Simulation summary

formula, symmetry, system, method, remark, result
H1 Si3 Y5, P63/mcm, r2SCAN structure, LAK, "a lower, magnetic state may exist", "ρλ along the a axis at constant λ 43.3 ×10⁻¹⁶ Ω m²; ρ₀λ product along c (constant mean free path approximation) 21.5 ×10⁻¹⁶ Ω m²; ρ·λ (constant-MFP model, with ρ taken as 3/Tr σ) 32.3 ×10⁻¹⁶ Ω m²"
m-HfO2, -, "(Sn_Hf–V_O) defect complex, in its lowest form at each charge", DFT (r2SCAN), not checked against measurements, "lowest principal value of the force dipole tensor at defect charge q = +2, Fermi level at the top of the valence band (positive when it dilates the crystal) -5.2 eV; median eigenvalue of Pij for q = +2 and EF = Ev (positive = lattice expansion) 1.8 eV; largest eigenvalue of the defect force-dipole tensor at charge +2, with the Fermi level at the valence band edge (positive when the defect expands the lattice) 4.6 eV"
aqueous reaction of water with Si(NHSiH3)2(NH2)-NH2 (a model cluster for silicon nitride) that breaks the Si–N bond with the help of H2PO4⁻, -, "3 further explicit waters, etchant at 1 mol/L, associative path", r²SCAN-D4/SMD//B3LYP-D4, "this method missed its lab check; in ωB97M-V/SMD it lies below a neighboring minimum, so is no barrier from that side", "ΔG_TS4 relative to the sum of the isolated reactants (H transfer, T = 25 °C) -17.2 kJ/mol"
a-In–Ga–Zn–O with cation ratio In:Ga:Zn = 2:1:1, -, "O atom (bonded to 1 In, 1 Ga and 2 Zn; 3.26 Å from the defect) at an O vacancy (charge 0; the missing O was bonded to 2 In and 2 Zn; nearest metals Zn at 1.6 Å, In at 1.9 Å, In at 2.2 Å, Zn at 2.4 Å and In at 3.5 Å)", DFT (r2SCAN), not checked against measurements; a learned potential made the glass; with the core hole its sign may differ, "initial-state contribution to the O 1s binding energy shift from the average over O atoms in the defect-free film 0.10 eV; ΔEB(O 1s, initial state) with respect to the same site in the defect-free cell 0.28 eV"
the reaction TaHI4* + H* → TaI4* + H2* on Al-terminated Al3Ta(110), -, -, RPBE//rev-vdW-DF2, -, reaction barrier referenced to the separately adsorbed reactants 1.17 eV
wurtzite Al0.67Sc0.33N with Zn on 4.17% of the cation sites and O on 4.17% of the anion sites, -, "stress-free, one quasi-random Al30Sc16Zn2N46O2 cell", r²SCAN+rVV10, -, "(Z*11 + Z*22)/2 of N, mean, with axis 3 along c -2.74 e; mean transverse (Born) effective charge Z*T of N for displacement and polarization along c -2.94 e; (Z*11 + Z*22)/2 of O, mean, with axis 3 along c -2.40 e; mean transverse (Born) effective charge Z*T of O for displacement and polarization along c -2.51 e"
α-quartz SiO2, -, "(C_Si–V_O) defect complex, in its lowest form at each charge", DD-r²SCAN, depends on the cell's size; not checked against measurements, "dε(-1/-2)/dP, referenced to the VBM 99 meV/GPa; linear pressure coefficient of E_CBM − ε(-1/-2) 30 meV/GPa"
cleavage of the Ge–O bond by aqueous F⁻ in the GeCl(OH)2-OGeH3 cluster model of GeO2, -, "3 further explicit waters, etchant at 1 mol/L, associative path", r²SCAN-D4/SMD//B3LYP-D4, this method missed its lab check, "ΔG of the reactant complex vs. separated reactants (25 °C) 6.9 kJ/mol; G_rel of the 1st TS (forming Ge–F bond, 25 °C, zero at separated reactants) 17.9 kJ/mol; relative Gibbs energy of intermediate 1 (adduct, 25 °C, separated reactants = 0) -14.5 kJ/mol; Gibbs free energy change ΔG on going from the separated reactants to the second TS (Ge–O bond formation) at 25 °C 21.2 kJ/mol; ΔG of the second intermediate vs. separated reactants (adduct, 25 °C) 10.4 kJ/mol; Gibbs free energy change at 25 °C from the separated reactants to the third transition state (2 H transfers) 33.0 kJ/mol"
gaseous SiEtF3⁺, -, "doublet, cation of: ethyltrifluorosilane", ωB97X-D3(BJ), -, zero-point energy correction 1.955 eV
zinc-blende GaAs, F-43m, "vacancy of Ga, charge -2, spin 1/2, about C3v symmetry, nucleus: As with 3 Ga at 2.43 to 2.44 Å, 3.7 Å from the atom with the most spin, mean of 3 alike", hybrid DFT (HSE06), sensitive to the k-mesh, CQ(⁷⁵As) -48.4 MHz; quadrupole asymmetry parameter 0.08; net spin within the atom's Voronoi cell 0.030 electrons; s contribution to the site's PAW-sphere spin magnetisation 0.003 electrons; local p-channel spin population (PAW-sphere projection) 0.014 electrons; d-projected spin magnetization within the atom's PAW sphere 0.001 electrons
gas-phase reaction Bi(OEt)3 + H2O → Bi(OH)(OEt)2 + EtOH, -, -, transition-state theory on ωB97M(2)//PBE0-D3(BJ), not checked against measurements; the barrier from the reactants' complex may be much higher, log10 of the rate per molecule in s⁻¹ at a co-reactant partial pressure of 100 Pa and 200 °C -0.7; log10 of the rate per molecule in s⁻¹ at a co-reactant partial pressure of 100 Pa and 300 °C -0.3; log10 of the rate per molecule in s⁻¹ at a co-reactant partial pressure of 100 Pa and 400 °C 0.0
amorphous phase of InGaZnO4 (270 K/ps quench), -, "O atom (bonded to 2 In and 1 Zn at 1.94 to 2.17 Å), defect-free, quenched sample 8", r²SCAN with semicore states, such values missed their lab check; a learned potential made the glass, ¹⁷O quadrupolar coupling constant C_Q 4.19 MHz
reaction H2* → 2 H* on Si-terminated TiSi(210) (axes b < c < a), -, -, harmonic transition-state theory on RPBE//rev-vdW-DF2, -, "log₁₀ of the forward rate constant kf (s⁻¹) at 200 °C 6.7; log₁₀ of the forward rate constant kf (s⁻¹) at 300 °C 7.8; log₁₀ of the forward rate constant kf (s⁻¹) at 400 °C 8.6; lg(k_rev/s⁻¹) at 300 °C, site-normalised, unit coverages 8.0; log10 of the fraction of gas-phase collisions with the surface that lead to reaction at 300 °C -6.0"
rutile SnO2, -, "(F_O–V_O) defect complex, in the lowest form on its migration path", DFT (r2SCAN), the pair may not be bound; a rival form or path lies close; not checked against measurements, "lowest principal value of the force dipole tensor at defect charge q = +3, Fermi level at the top of the valence band (positive when it dilates the crystal) -12.7 eV; median eigenvalue of Pij for q = +3 and EF = Ev (positive = lattice expansion) 9.4 eV; largest eigenvalue of the defect force-dipole tensor at charge +3, with the Fermi level at the valence band edge (positive when the defect expands the lattice) 15.0 eV"
gaseous Ti(N(CH3)2)2Cl2, -, 10 Pa in 100 Pa of N2, unimolecular rate theory on ωB97M(2)//PBE0-D3(BJ), the same calculation in ωB97M-V missed its lab check on main-group rates, "log₁₀ of the overall single-step unimolecular decomposition rate (s⁻¹) at 100 °C -11.9; log₁₀ of the overall single-step unimolecular decomposition rate (s⁻¹) at 200 °C -5.4; log₁₀ of the overall single-step unimolecular decomposition rate (s⁻¹) at 300 °C -2.3; log₁₀ of the overall single-step unimolecular decomposition rate (s⁻¹) at 400 °C 0.0; thermal decomposition temperature, defined by k = 0.01 s⁻¹ for total one-step unimolecular decomposition 310 °C"
LuPdAl, P-62m, r2SCAN structure, r²SCAN + SOC, -, "ρλ along the a axis at constant λ 17.9 ×10⁻¹⁶ Ω m²; ρ₀λ product along c (constant mean free path approximation) 7.77 ×10⁻¹⁶ Ω m²; ρ·λ (constant-MFP model, with ρ taken as 3/Tr σ) 12.5 ×10⁻¹⁶ Ω m²"
reaction Ru(C2H5)Cp(CO)2* → Ru(cyclo[CCHCHCHCH])(C2H5)(CO)2* + H* on Ru(0001), -, -, harmonic transition-state theory on optB88-vdW//rev-vdW-DF2, the same calculation in rev-vdW-DF2 missed its lab check on barriers; a ligand is bound by another atom than usual, "lg(k_rev/s⁻¹) at 300 °C, site-normalised, unit coverages -2.7"
RuAl, Pm-3m, "Pt migration by the vacancy mechanism, on Ru's site, paired with a vacancy of Ru", DFT (r2SCAN), this method missed its lab check, extrinsic diffusion activation energy (fixed vacancy concentration) 2.19 eV
zinc-blende GeSi, -, Ta_i, r²SCAN with HSE06 band edges, "a lower state may be missing; spin-orbit coupling matters here, and is left out; less sure for a partly filled d or f shell; a charge may not be stable", (2+/+) charge transition level above the VBM 0.18 eV; (2+/+) charge transition level below the CBM 0.91 eV
gas-phase dissociative electron attachment e⁻ + SnCl2(OtBu) → SnCl(OtBu)⁻ + Cl, -, -, B2GP-PLYP-D3(BJ)//ωB97X-D3(BJ), not checked against measurements, 0 K thermochemical limit for the reaction 0.69 eV
near-interface Si dangling bond (three Si–C back bonds) in model 2 of polar-face 4H-SiC/SiO2 after F addition, -, "0.8 Å into the 4H-SiC from interface 1, the Si face, (0001), of 4H-SiC against SiO2", HISS, one site in one model; shallow levels aren't counted; a lower structure may be missing, q (stable for all EF in the 4H-SiC gap) 0.00 e
amorphous In-Zn oxide (In:Zn = 1:2), -, "Zn atom (neighbours O at 1.95, 1.97, 2.02 and 2.03 Å; H at 1.68 Å; nearest metal Zn at 2.84 Å; 1.68 Å from the defect) at interstitial H (charge 0; as H on metal; nearest metals Zn at 1.7 Å, In at 2.4 Å, Zn at 2.8 Å, In at 2.9 Å and Zn at 3.1 Å)", DFT (r2SCAN), a learned potential made the glass; the structure isn't a minimum in HSE06; the isotropic part lacks core polarization; this form is never the stable one in HSE06, isotropic part of the ⁶⁷Zn hyperfine interaction -67.2 MHz; ⁶⁷Zn HFC tensor principal value of least magnitude -43.5 MHz; ⁶⁷Zn hyperfine principal value (intermediate in magnitude) -69.3 MHz; principal ⁶⁷Zn hyperfine coupling constant of largest magnitude -88.7 MHz
isolated neutral B–Cu atom pair, -, "lowest electronic state found, relative to the separate atoms", scalar-relativistic r²SCAN, not checked against measurements, interaction energy at a separation of 0.8 Å 52.53 eV; interaction energy at a separation of 0.9 Å 30.83 eV; interaction energy at a separation of 1 Å 18.23 eV; interaction energy at a separation of 1.1 Å 10.45 eV; interaction energy at a separation of 1.2 Å 5.455 eV; interaction energy at a separation of 1.3 Å 2.212 eV
rutile-phase TiO2 containing 2 Al in place of Ti and 1 vacant O site per 16 formula units, -, "lowest arrangement found, (101) film at 0% biaxial strain, space group Cm, the ideal rutile cell's axes, single domain at 0 K and fixed strain", DFT-PBEsol, "the same calculation in r2SCAN+rVV10 missed its lab check; functionals give different space groups; for one orientation of the dopants; seems to include a switch that may be irreversible; the cell is polar, so this may be a frozen ferroelectric's response; r2SCAN+rVV10 missed a lab check of how strain shifts anatase's soft mode; undoped rutile TiO2 comes out much too soft", "P_ind normal to the film (E = 1 MV/cm, softer sense) 30.52 μC/cm2; energy stored per unit volume at a through-thickness field of 1 MV/cm of the softer polarity 4.51 J/cm³"
a-TiO2 with an OH site density of 4.1 sites/nm², -, "reaction O-H* + HfCp(OMe)3 → O-Hf(OMe)3* + CpH (HfCp(OMe)3 = (cyclopentadienyl)trimethoxohafnium), 1.46 nm² cell, gas at 10 Pa", transition-state theory on ωB97M-V//r²SCAN+rVV10, r2SCAN+rVV10 missed its lab check on sticking probabilities; a higher saddle may lie on the way; one patch of a glass that a learned potential made; with estimated vibrations, "log₁₀ of the net reaction rate per surface site (s⁻¹) at 150 °C, side reactions ignored -1.5; log₁₀ of the net reaction rate per surface site (s⁻¹) at 250 °C, side reactions ignored 1.2; log₁₀ of the net reaction rate per surface site (s⁻¹) at 350 °C, side reactions ignored 1.6; log₁₀ of the net reaction rate per surface site (s⁻¹) at 450 °C, side reactions ignored 0.4"
Bi adatom on a free-standing InSe monolayer containing a single top-layer Se vacancy, -, -, r²SCAN+rVV10, "not checked against measurements; the path crosses beside the opening; may not be converged; from below, a trap on the path costs more to leave", "activation energy for passing through the sheet from above, starting from the landing site 3.38 eV; through-sheet diffusion barrier from below, starting at the landing site 1.04 eV"
gas-phase ion-pair formation e⁻ + AlMe2(NEtMe) → AlMe(NEtMe)⁺ + CH3⁻ + e⁻, -, -, PBE0-D3(BJ)//ωB97X-D3(BJ), not checked against measurements, 0 K thermochemical limit for the reaction 9.40 eV
Si, -, "As_i, charge -1, atom: Si with 1 As at 2.26 Å and 3 Si at 2.29 to 2.37 Å, 2.3 Å from the defect", PBEsol ΔSCF on r²SCAN geometries, such values missed their lab check; one k-point can split like atoms by about 0.3 eV; the frozen core may make Si's shifts 10 to 20% too large, "EB(Si 2p) − EB(Si 2p, perfect crystal) -0.65 eV"
gas-phase abstraction Ir(MeCp)(chd) + NH2 → Ir(cyclo[CH2CHCHCHCHCH])(MeCp) + NH3, -, "chd: 1,3-cyclohexadiene", transition-state theory with Eckart tunneling on ωB97M-V//ωB97X-D3(BJ), not checked against measurements, log₁₀[k∞(100 °C)/(cm³ molec⁻¹ s⁻¹)] -15.7; log₁₀[k∞(200 °C)/(cm³ molec⁻¹ s⁻¹)] -15.3; log₁₀[k∞(300 °C)/(cm³ molec⁻¹ s⁻¹)] -15.0; log₁₀[k∞(400 °C)/(cm³ molec⁻¹ s⁻¹)] -14.8
the gas-phase dissociative electron attachment e⁻ + NbOCl → NbCl⁻ + O, -, -, B2GP-PLYP-D3(BJ)//ωB97X-D3(BJ), not checked against measurements; a ground state's spin is unsure, 0 K thermochemical limit for the reaction 6.76 eV
clean Mo(110), -, "reaction [C5H4N]* + Mo(PhEt)2 → [C5H4N]Mo(PhEt)* + PhEt (Mo(PhEt)2 = bis(ethylbenzene)molybdenum) at a full inhibitor layer of pyridine (bound by pyridine → C5H4N* + ½ H2; 4.6 per nm²), 1.54 nm² cell", rev-vdW-DF2//r²SCAN+rVV10, not checked against measurements; a structure isn't fully relaxed, E(separated products) − E(separated reactants) 1.33 eV
clean TiN(100), -, "O atom (in C8H10O2Ru; bonded to C, and to Ti of the surface; O-C 1.20 Å, O-surface Ti 2.22 Å) of the adsorbed product of the step Ru(dmbd)(CO)3 → Ru(dmbd)(CO)2* + CO* (dmbd = 2,3-dimethylbutadiene), coverage 0.86 per nm²", r²SCAN on r²SCAN+rVV10 geometries, the product may have lower forms, "Bader atomic charge q(O) in the electronic ground state -1.27 e; final-state Bader charge of O, including the core-hole charge -0.79 e; gain in QTAIM electron population of the adsorbate due to the core hole (exaggerates the charge transfer) 0.60"